Simulation summary

Q: What does GGA-PBEsol give for Rb2NbO3F (I4mm)?
A: The ΔEf is -2.6 eV/atom.

Task: estimate the r²SCAN result for RuFeCoGa (#111).
Answer: ΔEf -0.2 eV/atom

Task: estimate the GGA-PBEsol result for MnFePt4Ga2 (#123).
Answer: ΔEf -0.5 eV/atom

Q: What does GGA-PBEsol give for Cr2Ir (#227)?
A: The ΔEf is -0.1 eV/atom.

Task: estimate the r²SCAN result for CaAgGe (#194).
Answer: ΔEf -0.5 eV/atom

Task: estimate the PET-MAD-S 1.6+D3(BJ) (machine-learned potential) result for C12H12N2S2 (#2).
Answer: ΔEf 0.0 eV/atom

Q: What does HSE give for Mg3Zn3Se5Te (P3m1) (remark: doubtful: it includes the strain energy of another functional's geometry)?
A: The ΔEf is -1.1 eV/atom.

Task: estimate the PBEsol+D3(BJ) result for Au2CO3 (#11) (remark: doubtful: it includes the strain energy of another functional's geometry).
Answer: ΔEf -0.4 eV/atom

Task: estimate the optPBE-vdW result for Y4Pb3Si5 (#5).
Answer: ΔEf -0.3 eV/atom

Task: estimate the vdW-DF-cx result for ReMn2Ga (#225).
Answer: ΔEf 0.0 eV/atom

Q: What does MACE-MPA-0 (machine-learned potential) give for HfTiZr2O2 (#8)?
A: The ΔEf is -1.8 eV/atom.

Task: estimate the GGA-PBEsol result for Mn5Fe (#8).
Answer: ΔEf -0.1 eV/atom

Q: What does r²SCAN give for Ir7Ge2Si2 (#156)?
A: The ΔEf is -0.1 eV/atom.

Q: What does WC give for AgAuPbO2 (C2/c) (remark: doubtful: it includes the strain energy of another functional's geometry)?
A: The ΔEf is -0.5 eV/atom.

Task: estimate the r²SCAN result for Co5Mo3 (#123).
Answer: ΔEf 0.2 eV/atom

Task: estimate the AM05 result for Ni2CoAl3 (#156).
Answer: ΔEf -0.2 eV/atom

Task: estimate the GGA-PBEsol result for Ti6Cr7 (R-3m).
Answer: ΔEf 0.0 eV/atom

Task: estimate the SevenNet-0 (machine-learned potential) result for Ru5Co (#65).
Answer: ΔEf 0.1 eV/atom

Q: What does HSE give for Lu2MoO6 (I-42m)?
A: The ΔEf is -3.0 eV/atom.

Task: estimate the GGA-PBEsol result for CsErS2 (#194) (remark: not the ground state).
Answer: ΔEf -1.8 eV/atom

Q: What does r²SCAN give for MnCo (#62) (remark: doubtful: a missing or small moment may come from starting with too little spin, or none)?
A: The ΔEf is 0.4 eV/atom.

Task: estimate the MS-B86bl result for Au3BiS4 (#12) (remark: doubtful: it includes the strain energy of another functional's geometry).
Answer: ΔEf 0.1 eV/atom

Q: What does GGA-PBEsol give for RuPd3GeSi3 (#146)?
A: The ΔEf is -0.5 eV/atom.

Q: What does MACE-MPA-0 (machine-learned potential) give for Ti2CrPt (#40) (remark: not the ground state)?
A: The ΔEf is -0.5 eV/atom.